Simulation summary

Zn_Ga defect near the Al2O3/In0.5Ga0.5As(001) interface with cation termination, 3.4 Å into the In0.5Ga0.5As from interface 1, the upper cation-terminated (001) face of In0.5Ga0.5As against Al2O3
functional: TASK
remark: one site in one model; shallow levels aren't counted
charge state stable throughout the band gap of In0.5Ga0.5As: -1 e